First-principles data

According to r2SCAN+U, monoclinic Mn₂BaO₄ [P2₁/m, monoclinic] has an elastic tensor component C11 of 283 GPa, an elastic tensor component C12 of 55.1 GPa, an elastic tensor component C13 of 64.1 GPa, an elastic tensor component C22 of 110 GPa, an elastic tensor component C23 of 58.1 GPa and an elastic tensor component C33 of 217 GPa. At the r2SCAN+rVV10 level, NaCaHgSb [F-43m] shows an elastic tensor component C11 of 75.1 GPa, an elastic tensor component C12 of 16.6 GPa and an elastic tensor component C44 of 21.7 GPa.